Computed values

Task: estimate the DFT-r2SCAN result for Ag3Bi3InS8 in R-3m (remark: metallic, and in good metals electrons carry most of the heat).
Answer: Pugh's ratio B/G 3.21, longitudinal elastic wave velocity (v_l) 3.74 km s⁻¹, shear sound velocity 1.76 km s⁻¹, Debye-averaged speed of sound 1.98 km s⁻¹, Debye temperature 208 K and minimum lattice thermal conductivity κ_min 0.50 W/m-K

Task: estimate the DFT-HSE06 result for C2 Na1 O6 Yb1 in #26.
Answer: size of the largest magnetic moment inside any ytterbium atomic sphere 0.98 μ_B